First-principles data

Formula; Symmetry; Functional; net spin moment [μ_B/atom]
orthorhombic Ti5SiAs2; Cmcm; r2SCAN meta-GGA; 0.00
tetragonal FeVO4 (ferric vanadate); I41md; r2SCAN+rVV10; 0.00
orthorhombic Mn3SeS2; Cmcm; HSE06 hybrid DFT; 0.00
ScMoTcRu; F-43m; r2SCAN meta-GGA; 0.00
tetragonal thallium magnesium tin sulfide (Tl2MgSnS4); I-42m; r2SCAN+rVV10; 0.00
tetragonal RaIBr; P4/nmm; r2SCAN+rVV10; 0.00
Nb3N5; Cmcm; r2SCAN meta-GGA; 0.00
rhombohedral Li2ZrTeO6; R3; GGA-PBE; 0.00